- NaLi$_2$TlP$_2$O$_7$ [C222$_1$]: r2SCAN+rVV10 calculated band gap 5.0 eV
- IrAs$_2$ [Fdd2]: HSE calculated band gap 0.9 eV [measured: IrAs2 (arsenopyrite type, P21/c): optical gap 1.0 eV (powder, 298 K, approximate value, diffuse reflectance)]
- HgZn13Ga2Al2S16Cl8 [P-4]: HSE calculated band gap 2.8 eV
- CuIn$_2$Sn$_2$ [P4bm]: r²SCAN calculated band gap 0.0 eV
- NaSr2Mg2O2F5 [I4/mmm]: HSE calculated band gap 5.7 eV
- Si4O7Te [Cm]: HSE calculated band gap 4.6 eV
- LaAl$_3$C$_3$ [P6$_3$/mmc]: HSE calculated band gap 0.0 eV
- RbMo2O4F5 [Imm2, No. 44]: HSE06+D3 calculated band gap 4.5 eV